Computed values

[BEEF-vdW] tetragonal LaLu2Cu (space group P4mm): atomic volume = 27.1 A^3/atom
[vdW-DF2] ZnAl2SnO6 (space group P-3m1): atomic volume = 12.2 A^3/atom
[r2SCAN+D3(BJ)] orthorhombic P3Cl (space group Cmc21): calculated electronic band gap = 0.00 eV
[PBEsol] triclinic CdAlInGeSbAs3 (space group P1): formation energy per atom = -0.13 eV atom⁻¹